Calculated properties

1. SrCuScS3 in #63: r2SCAN, on the structure from HSE06 optical relative permittivity at the r²SCAN level 6.80